Calculated properties

We ran HSE03 on neutral N at an interstitial site in Cr2 Ta1 W1 (#123) (32-atom cell) and found that its density of states within about 0.4 eV of the Fermi level is 0.512 states/eV per atom.